strained cells' levels (r2SCAN, without spin-orbit coupling) run on defect chalcopyrite ZnGa2Te4, temperature: 300, bands: hse06, carriers: holes, doping: 19 finished: hole deformation potential Ξ_h = 2.0 eV